First-principles data

Calculations on the dissociation of gaseous SiH2(CF3)⁻ into SiH2⁻ and CF3 with ωB97M-V//ωB97X-D3(BJ) (remark: not checked against measurements) yield a 0 K dissociation energy of 3.88 eV.
With ωB97M-V//ωB97X-D3(BJ), we obtain for the gas-phase dissociation AlMe2(OCH2CF3)⁺ (rearranged) → AlMe(OCH2CF3) + CH3⁺ (remark: not checked against measurements) a 0 K dissociation energy of 4.53 eV.
Calculations on the gas-phase dissociation BF(OH)⁺ → B(OH) + F⁺ with ωB97M-V//ωB97X-D3(BJ) (remark: not checked against measurements) yield a 0 K dissociation energy of 14.90 eV.
Calculations on the dissociation of gaseous W(CO)3(N2)⁻ into W(CO)3⁻ and N2 with ωB97M-V//ωB97X-D3(BJ) (remark: not checked against measurements) yield a 0 K dissociation energy of 0.98 eV.
Calculations on the gas-phase dissociation Sn(NHMe)4⁺ → Sn(NHMe)3⁺ + NHMe with ωB97M-V//ωB97X-D3(BJ) (remark: not checked against measurements) yield a 0 K dissociation energy of 1.48 eV.
Calculations on the reaction CH3F⁺(g) → CH2F⁺(g) + H(g) with ωB97M-V//ωB97X-D3(BJ) (remark: not checked against measurements) yield a 0 K dissociation energy of 0.94 eV.
With ωB97M-V//ωB97X-D3(BJ), we obtain for the unimolecular decomposition of the isolated HfCl2(OH)2 cation to HfCl2(OH) + OH⁺ (remark: not checked against measurements) a 0 K dissociation energy of 8.04 eV.
Calculations on the unimolecular decomposition of the isolated Co(CO)2(NO)(OH2) cation to Co(CO)2(OH2) + NO⁺ with ωB97M-V//ωB97X-D3(BJ) (remark: not checked against measurements; far from the other functionals; spin-contaminated) yield a 0 K dissociation energy of 4.38 eV.
Calculations on the gas-phase dissociation GaMe2(OAc)⁺ → GaMe(OAc) + CH3⁺ with ωB97M-V//ωB97X-D3(BJ) (remark: not checked against measurements) yield a 0 K dissociation energy of 4.10 eV.
With ωB97M-V//ωB97X-D3(BJ), we obtain for the SnF2Cl⁻ + Cl dissociation channel of isolated SnF2Cl2⁻ (remark: not checked against measurements) a 0 K dissociation energy of 1.99 eV.
Calculations on the gas-phase dissociation ZrCpBr3⁺ → ZrBr3⁺ + Cp with ωB97M-V//ωB97X-D3(BJ) (remark: not checked against measurements) yield a 0 K dissociation energy of 2.77 eV.
Calculations on the gas-phase dissociation SH(NMe2)⁺ → S(NMe2)⁺ + H with ωB97M-V//ωB97X-D3(BJ) (remark: not checked against measurements) yield a 0 K dissociation energy of 2.85 eV.
Calculations on the GeBr2I⁻ + I dissociation channel of isolated GeBr2I2⁻ with ωB97M-V//ωB97X-D3(BJ) (remark: not checked against measurements) yield a 0 K dissociation energy of 0.95 eV.
With ωB97M-V//ωB97X-D3(BJ), we obtain for the gas-phase dissociation MoCl2(PMe3)⁻ → MoCl(PMe3) + Cl⁻ (remark: not checked against measurements; a ground state's spin is unsure) a 0 K dissociation energy of 1.41 eV.
Calculations on the gas-phase dissociation Ir(C5Me5)(CO)⁻ → Ir(C5Me5)⁻ + CO with ωB97M-V//ωB97X-D3(BJ) (remark: not checked against measurements; far from the other functionals) yield a 0 K dissociation energy of 3.18 eV.
With ωB97M-V//ωB97X-D3(BJ), we obtain for FeBr(CO)3⁻(g) → Fe(CO)3(g) + Br⁻(g) (remark: not checked against measurements) a 0 K dissociation energy of 2.37 eV.
With ωB97M-V//ωB97X-D3(BJ), we obtain for formation of the H⁺ fragment ion from gaseous (CH2SiH3)2⁺ by neutral loss of SiH3CHCH2SiH3 (parent molecule: 1,4-disilabutane) (remark: not checked against measurements) a 0 K dissociation energy of 8.36 eV.
Calculations on the dissociation of gaseous IrH(CO)⁻ into IrH⁻ and CO with ωB97M-V//ωB97X-D3(BJ) (remark: not checked against measurements; includes a large, rough spin-orbit shift) yield a 0 K dissociation energy of 3.05 eV.
Calculations on the gas-phase dissociation Al(tBu)Cl2⁻ → Al(tBu)Cl + Cl⁻ with ωB97M-V//ωB97X-D3(BJ) (remark: not checked against measurements) yield a 0 K dissociation energy of 2.38 eV.
Calculations on the dissociation of gaseous NiI(NH2)⁻ into NiI⁻ and NH2 with ωB97M-V//ωB97X-D3(BJ) (remark: not checked against measurements; a ground state's spin is unsure) yield a 0 K dissociation energy of 3.66 eV.
Calculations on the dissociation of gaseous Ir(CO)(PH3)⁻ into Ir(CO)⁻ and PH3 with ωB97M-V//ωB97X-D3(BJ) (remark: not checked against measurements; unsure, as CCSD(T) disagrees; includes a large, rough spin-orbit shift) yield a 0 K dissociation energy of 1.74 eV.
With ωB97M-V//ωB97X-D3(BJ), we obtain for CHFI2⁻(g) → CFI2(g) + H⁻(g) (remark: not checked against measurements) a 0 K dissociation energy of 4.48 eV.
Calculations on the gas-phase dissociation MoO2(Me-amd)⁻ → MoO(Me-amd)⁻ + O (Me-amd: N,N'-dimethylacetamidinato) with ωB97M-V//ωB97X-D3(BJ) (remark: not checked against measurements; a ground state's spin is unsure) yield a 0 K dissociation energy of 7.51 eV.
With ωB97M-V//ωB97X-D3(BJ), we obtain for SiFBrI2⁻(g) → SiBrI2(g) + F⁻(g) (remark: not checked against measurements) a 0 K dissociation energy of 4.45 eV.
Calculations on the gas-phase dissociation n-C3F7OCH3⁺ (in loosely held pieces) → CF3CF2CF2OCH2⁺ + H (parent molecule: heptafluoropropyl methyl ether) with ωB97M-V//ωB97X-D3(BJ) (remark: not checked against measurements) yield a 0 K dissociation energy of 1.28 eV.
Calculations on the gas-phase dissociation Mo(NMe2)⁺ → Mo + NMe2⁺ with ωB97M-V//ωB97X-D3(BJ) (remark: not checked against measurements; a ground state's spin is unsure; the ion is taken intact, though it has a lower isomer) yield a 0 K dissociation energy of 4.86 eV.
With ωB97M-V//ωB97X-D3(BJ), we obtain for AuBr2⁻(g) → AuBr(g) + Br⁻(g) (remark: not checked against measurements; includes a large, rough spin-orbit shift) a 0 K dissociation energy of 3.13 eV.
Calculations on the gas-phase dissociation In(vinyl)2⁺ → In(vinyl)⁺ + C2H3 with ωB97M-V//ωB97X-D3(BJ) (remark: not checked against measurements) yield a 0 K dissociation energy of 2.99 eV.
With ωB97M-V//ωB97X-D3(BJ), we obtain for the gas-phase dissociation InH(NMe2)⁻ → In(NMe2)⁻ + H (remark: not checked against measurements) a 0 K dissociation energy of 2.66 eV.
With ωB97M-V//ωB97X-D3(BJ), we obtain for the gas-phase dissociation SnMe3(dmae)⁺ → SnMe2(dmae)⁺ + CH3 (dmae: 2-dimethylaminoethoxo) (remark: not checked against measurements) a 0 K dissociation energy of 0.57 eV.
Calculations on the reaction MoO2Cl(NH2)⁺(g) → MoOCl(NH2)⁺(g) + O(g) with ωB97M-V//ωB97X-D3(BJ) (remark: not checked against measurements) yield a 0 K dissociation energy of 3.98 eV.
With ωB97M-V//ωB97X-D3(BJ), we obtain for formation of the H⁺ fragment ion from gaseous InHI⁺ by neutral loss of InI (remark: not checked against measurements) a 0 K dissociation energy of 7.32 eV.